First-principles data

Crystal	Space group	System	Method	Remark	Surface energy relative to the bulk and H2 molecules [J/m²]
3C-SiC	F-43m	(110) surface, 9.3 Å film, hydrogen-capped	LDA	doubtful: it includes the strain energy of another functional's geometry	-0.180
hexagonal-diamond germanium (0001)	P6_3/mmc	9.9 Å film, hydrogen-capped	r2SCAN	-	0.282
Si2GeSn (11-20)	R3m	6.1 Å film, hydrogen-capped	PBEsol	-	0.218
GeSi3 (001)	C2/m	20.0 Å film, hydrogen-capped	vdW-DF-cx	doubtful: it includes the strain energy of another functional's geometry	0.726
SiSn (010)	Amm2	8.4 Å film, hydrogen-capped	SevenNet-l3i5 (machine-learned potential)	-	0.652
SiGe5 (100)	I-4m2	6.0 Å film, hydrogen-capped	r2SCAN	-	0.304
Sn3Ge2Si	P3m1	(11-20) surface, 6.4 Å film, hydrogen-capped	PBE	-	0.263
tin (0001)	P6_3/mmc	3.8 Å film, hydrogen-capped	MACE-MPA-0 (machine-learned potential)	-	0.333
SiGe3 (11-20)	R3m	4.0 Å film, hydrogen-capped	PBE	-	0.273
Sn2GeSi (11-20)	R3m	4.3 Å film, hydrogen-capped	LDA	doubtful: it includes the strain energy of another functional's geometry	0.188
Ge3Sn (110)	C2/m	4.0 Å film, hydrogen-capped	PBEsol	-	0.392
SnSiGe (010)	Cm	4.2 Å film, hydrogen-capped	PET-MAD-S 1.6 (machine-learned potential)	-	0.374
SnSi5 (11-20)	P3m1	6.0 Å film, hydrogen-capped	r2SCAN	-	0.089
SiGe (100)	I-4m2	5.9 Å film, hydrogen-capped	SevenNet-l3i5 (machine-learned potential)	-	0.301
SnSi2Ge3 (010)	Imm2	18.2 Å film, hydrogen-capped	LDA	doubtful: it includes the strain energy of another functional's geometry	0.100
C	Fd-3m	(111) surface, 10.3 Å film, hydrogen-capped	optB88-vdW	doubtful: it includes the strain energy of another functional's geometry	-0.644